Q: What does r2SCAN give for CuNi4Ca (P-6m2, hexagonal)?
A: The Bader partial charge averaged over Ca sites is 1.37 e, the Bader partial charge averaged over Ni sites is -0.29 e and the Bader partial charge averaged over Cu sites is -0.22 e.

Task: estimate the r2SCAN+rVV10 result for AlGePo (R-3m, rhombohedral).
Answer: Bader partial charge averaged over Al sites 1.77 e, Bader partial charge averaged over Ge sites -0.54 e and Bader partial charge averaged over Po sites -1.23 e

Q: What does r2SCAN+U give for PbNiPuO6 (P-31c)?
A: The Bader partial charge averaged over Pb sites is 2.19 e, the Bader partial charge averaged over Ni sites is 1.37 e, the Bader partial charge averaged over Pu sites is 2.69 e and the Bader partial charge averaged over O sites is -1.04 e.

Task: estimate the r2SCAN result for GaSc3O (C2/m, monoclinic).
Answer: Bader partial charge averaged over Sc sites 1.30 e, Bader partial charge averaged over Ga sites -2.16 e and Bader partial charge averaged over O sites -1.52 e

Q: What does r2SCAN+rVV10 give for ZnLa2Te (Cmcm, orthorhombic)?
A: The Bader partial charge averaged over La sites is 1.33 e, the Bader partial charge averaged over Zn sites is -1.23 e and the Bader partial charge averaged over Te sites is -1.42 e.

Task: estimate the r2SCAN+U result for CoSrTeO6 (C2, monoclinic).
Answer: Bader partial charge averaged over Sr sites 1.72 e, Bader partial charge averaged over Co sites 1.70 e, Bader partial charge averaged over Te sites 3.40 e and Bader partial charge averaged over O sites -1.14 e

Task: estimate the r2SCAN result for InPt6Nb (P4/mmm, tetragonal).
Answer: Bader partial charge averaged over Nb sites 1.77 e, Bader partial charge averaged over Pt sites -0.48 e and Bader partial charge averaged over In sites 1.09 e

Q: What does r2SCAN give for Pt3PdLa2Si4 (P-4m2, tetragonal)?
A: The Bader partial charge averaged over La sites is 1.62 e, the Bader partial charge averaged over Pd sites is -0.69 e, the Bader partial charge averaged over Pt sites is -1.70 e and the Bader partial charge averaged over Si sites is 0.64 e.

Q: What does r2SCAN give for RuCoCaC2 (I-4m2, tetragonal)?
A: The Bader partial charge averaged over Ca sites is 1.43 e, the Bader partial charge averaged over Co sites is 0.38 e, the Bader partial charge averaged over Ru sites is 0.38 e and the Bader partial charge averaged over C sites is -1.09 e.

Task: estimate the r2SCAN result for Al4Ga3Nb2 (C2/m, monoclinic).
Answer: Bader partial charge averaged over Nb sites 0.14 e, Bader partial charge averaged over Ga sites -0.54 e and Bader partial charge averaged over Al sites 0.34 e

Q: What does r2SCAN give for In2AgMgSc4 (R-3m, rhombohedral)?
A: The Bader partial charge averaged over Sc sites is 1.36 e, the Bader partial charge averaged over Mg sites is 1.03 e, the Bader partial charge averaged over Ag sites is -1.58 e and the Bader partial charge averaged over In sites is -2.45 e.

Q: What does r2SCAN give for LiPaNi4 (F-43m)?
A: The Bader partial charge averaged over Li sites is 0.85 e, the Bader partial charge averaged over Pa sites is 1.36 e and the Bader partial charge averaged over Ni sites is -0.55 e.

Task: estimate the r2SCAN+U result for hexagonal FeTmO3 (P63cm, hexagonal).
Answer: Bader partial charge averaged over Tm sites 2.21 e, Bader partial charge averaged over Fe sites 1.87 e and Bader partial charge averaged over O sites -1.36 e

Q: What does r2SCAN+rVV10 give for Eu2CsI5 (P21/c, monoclinic)?
A: The Bader partial charge averaged over Cs sites is 0.81 e, the Bader partial charge averaged over Eu sites is 1.49 e and the Bader partial charge averaged over I sites is -0.76 e.

Q: What does r2SCAN give for Zn4FeZr (F-43m, cubic)?
A: The Bader partial charge averaged over Zr sites is 1.40 e, the Bader partial charge averaged over Fe sites is -0.07 e and the Bader partial charge averaged over Zn sites is -0.33 e.

Task: estimate the r2SCAN result for CrMo14W (P4/mmm, tetragonal).
Answer: Bader partial charge averaged over W sites -0.18 e, Bader partial charge averaged over Mo sites -0.01 e and Bader partial charge averaged over Cr sites 0.27 e

Task: estimate the r2SCAN result for Ca2Ir2Si2C (C2/m).
Answer: Bader partial charge averaged over Ca sites 1.40 e, Bader partial charge averaged over Ir sites -1.20 e, Bader partial charge averaged over Si sites 0.27 e and Bader partial charge averaged over C sites -0.92 e

Q: What does r2SCAN+U give for MgNiRhO4 (Imma)?
A: The Bader partial charge averaged over Mg sites is 1.75 e, the Bader partial charge averaged over Ni sites is 1.36 e, the Bader partial charge averaged over Rh sites is 1.57 e and the Bader partial charge averaged over O sites is -1.17 e.

Q: What does r2SCAN+U give for CoSb2O6 (P-31m, trigonal)?
A: The Bader partial charge averaged over Co sites is 1.50 e, the Bader partial charge averaged over Sb sites is 3.05 e and the Bader partial charge averaged over O sites is -1.27 e.

Q: What does r2SCAN+rVV10 give for MnAgCsTe3 (P21/m, monoclinic)?
A: The Bader partial charge averaged over Cs sites is 0.76 e, the Bader partial charge averaged over Ag sites is 0.10 e, the Bader partial charge averaged over Mn sites is 0.92 e and the Bader partial charge averaged over Te sites is -0.59 e.

Q: What does r2SCAN+rVV10 give for TaTl3Se3S (R3m, rhombohedral)?
A: The Bader partial charge averaged over Tl sites is 0.58 e, the Bader partial charge averaged over Ta sites is 1.87 e, the Bader partial charge averaged over Se sites is -0.88 e and the Bader partial charge averaged over S sites is -0.94 e.

Q: What does r2SCAN give for CoZr2S4 (Cm)?
A: The Bader partial charge averaged over Co sites is 0.49 e, the Bader partial charge averaged over Zr sites is 2.03 e and the Bader partial charge averaged over S sites is -1.14 e.

Task: estimate the r2SCAN result for Ga3Zn2La3 (Cmcm, orthorhombic).
Answer: Bader partial charge averaged over La sites 1.31 e, Bader partial charge averaged over Zn sites -0.52 e and Bader partial charge averaged over Ga sites -0.96 e

Task: estimate the r2SCAN result for ZnCu6Y2 (P-3m1, trigonal).
Answer: Bader partial charge averaged over Y sites 1.67 e, Bader partial charge averaged over Cu sites -0.49 e and Bader partial charge averaged over Zn sites -0.39 e

Q: What does r2SCAN give for Pd3Na2Si (R-3m, rhombohedral)?
A: The Bader partial charge averaged over Na sites is 0.80 e, the Bader partial charge averaged over Pd sites is -0.64 e and the Bader partial charge averaged over Si sites is 0.32 e.

Q: What does r2SCAN give for Zn4Rh5Ge (P4/mmm, tetragonal)?
A: The Bader partial charge averaged over Rh sites is -0.48 e, the Bader partial charge averaged over Zn sites is 0.47 e and the Bader partial charge averaged over Ge sites is 0.55 e.

Task: estimate the r2SCAN result for Ge2OF5 (C2/m, monoclinic).
Answer: Bader partial charge averaged over Ge sites 2.47 e, Bader partial charge averaged over O sites -1.26 e and Bader partial charge averaged over F sites -0.74 e

Q: What does r2SCAN give for Ti2InGa (P4/mmm)?
A: The Bader partial charge averaged over Ti sites is 0.89 e, the Bader partial charge averaged over In sites is -0.83 e and the Bader partial charge averaged over Ga sites is -0.95 e.

Task: estimate the r2SCAN+rVV10 result for LiInGaCl5 (C2/c).
Answer: Bader partial charge averaged over Li sites 0.92 e, Bader partial charge averaged over In sites 0.81 e, Bader partial charge averaged over Ga sites 1.66 e and Bader partial charge averaged over Cl sites -0.68 e

Q: What does r2SCAN give for MnY2C2 (C2/m, monoclinic)?
A: The Bader partial charge averaged over Y sites is 1.69 e, the Bader partial charge averaged over Mn sites is 0.42 e and the Bader partial charge averaged over C sites is -1.91 e.

Task: estimate the r2SCAN+rVV10 result for Ba4Sb4Se11 (Pnnm, orthorhombic).
Answer: Bader partial charge averaged over Ba sites 1.48 e, Bader partial charge averaged over Sb sites 0.93 e and Bader partial charge averaged over Se sites -0.88 e

Q: What does r2SCAN+rVV10 give for ZrSeS (P21/m)?
A: The Bader partial charge averaged over Zr sites is 2.11 e, the Bader partial charge averaged over Se sites is -1.01 e and the Bader partial charge averaged over S sites is -1.10 e.